{"compound": "Y8CoAgAu", "space_group": "Cm", "method": "DFT (r2SCAN)", "average distance d_avg from Ag to the 9 nearest atoms [Å]": 3.172, "average distance d_avg from Au to the 9 nearest atoms [Å]": 3.152}
{"compound": "Cu3AgSb4", "space_group": "Cm", "method": "DFT (PBEsol)", "average distance d_avg from Ag to the 9 nearest atoms [Å]": 2.832, "average distance d_avg from Cu to the 9 nearest atoms [Å]": 2.792}
{"compound": "Ca2Ag3Au5P4", "space_group": "Pm", "method": "DFT (r2SCAN)", "average distance d_avg from Ag to the 9 nearest atoms [Å]": 2.871, "average distance d_avg from Au to the 9 nearest atoms [Å]": 2.890}